Calculated properties

amorphous InGaO_x (In/Ga = 1/5), O atom (neighbours Ga at 1.84 Å (which has 4 O), Ga at 1.93 Å (6 O), Ga at 1.93 Å (5 O); 3.26 Å from the defect) at an O vacancy (charge 0; the missing O was bonded to 1 In and 3 Ga; nearest metals Ga at 1.3 Å, In at 2.2 Å, Ga at 2.4 Å, Ga at 3.0 Å and In at 3.5 Å) by LAK ΔSCF on r2SCAN geometries (remark: not checked against measurements; a learned potential made the glass) → O 1s XPS binding energy shift vs. the mean over O atoms in the defect-free film 0.17 eV
InGaZnO4 (space group P2/m), Hf on In's site next to a vacancy of Ga, Ga and Zn ordered in rows, charge -2, on the In site with 6 O at 2.15 to 2.21 Å, atom: O with 1 Hf at 1.97 Å and 2 In at 2.12 to 2.15 Å, 2.0 Å from the defect by HSE06 ΔSCF on r2SCAN geometries (remark: such values missed their lab check) → O 1s XPS chemical shift vs. the equivalent site in the defect-free crystal -1.27 eV, O 1s BE shift referenced to the mean over O sites in the pristine host -1.37 eV